[r2SCAN] amorphous InGaZnO4, O atom (bonded to 2 Ga and 1 Zn; 3.31 Å from the defect) at interstitial H (charge +1; as a hydroxyl; nearest metals Ga at 2.4 Å, Ga at 2.5 Å, In at 2.5 Å, In at 2.6 Å and Zn at 3.3 Å) (remark: such values missed their lab check; a learned potential made the glass): NQCC C_Q for ¹⁷O = 5.61 MHz, EFG tensor asymmetry = 0.50
[PBEsol at r²SCAN's lattice] low quartz (SiO₂), C_{Si}–Kᵢ complex, charge +1, C1 symmetry, local vibrational mode: the highest of 4 (remark: its lab check passed, but had no case like this; may depend on the cell's size and k-points; may lie within the host's longitudinal optical band): harmonic frequency = 1231 cm⁻¹
[LDA] Pca21-phase ZrO₂ doped with 6.25% Gd and 6.25% Sc (cation-site basis) and containing 3.12% compensating O vacancies (O-site basis), σ = 0, single SQS configuration, Zr₂₈Gd₂Sc₂O₆₂ (remark: a more distorted form of the stress-free polar phase is lower): orientationally averaged static dielectric constant, clamped cell = 28.2, static k value along the long a-axis at fixed strain = 21.6, εb at fixed strain (static) = 26.3, εcc(0) at fixed strain, c being the polar axis = 36.7
[rev-vdW-DF2//r²SCAN+rVV10] otherwise Cl-covered Si(001)-2×1, reaction GeH3CH3(g) → GeH2CH3* + H* (dissociative adsorption) at the two atoms of one dimer (bare Si and bare Si), 2.36 nm² cell (remark: not checked against measurements): adsorption energy before reaction (negative if bound) = -0.79 eV, reaction energy relative to the separated reactants = -2.43 eV
[RPBE//rev-vdW-DF2] cyclo[CCCH(O)CHCHCH](ads) on Ru(101̄1) (remark: the same calculation in rev-vdW-DF2 missed its lab check): energy of formation from H₂O(g), CH₄(g) and H₂(g) = 8.15 eV
[RPBE-D3//r²SCAN+rVV10] InCl₃ on fluorinated monoclinic HfO₂(1̄11) with 18.3 F/nm², molecularly adsorbed at 0.76 per nm² (remark: not checked against measurements; partly dissociated, with a bond stretched by over 18%; counts from the monomer, though the vapour can be largely dimers; the surface is metastable, as it has a lower form; a bond of the surface opens): adsorption energy E_ads (negative = exothermic) = -0.50 eV
[scalar-relativistic Hartree-Fock] oxygen–tungsten neutral-atom pair in isolation, most stable electronic state found within the spin-unrestricted approach (remark: unlike r2SCAN's): excess of α over β electrons at an interatomic distance of 0.7 Å = 2, excess of α over β electrons at an interatomic distance of 1 Å = 2, excess of α over β electrons at an interatomic distance of 1.1 Å = 2, excess of α over β electrons at an interatomic distance of 1.2 Å = 2, excess of α over β electrons at an interatomic distance of 1.3 Å = 2, excess of α over β electrons at an interatomic distance of 1.4 Å = 2
[PBEsol on r²SCAN geometries] TiSi₂ (Fddd), Ptᵢ (remark: not checked against measurements): solution energy of Pt relative to bulk Pt = 1.76 eV
[r²SCAN+rVV10//rev-vdW-DF2] surface reaction Ir(CH₂CHCH₂)* → Ir(CH₂CCH₂)* + H* on the Si-terminated IrSi(011) surface (axes b < a < c) (remark: the same calculation in rev-vdW-DF2 missed its lab check; the barrier may be too low, as DFT didn't follow the whole path): energy barrier for the surface reaction from the adsorbed initial state = 1.30 eV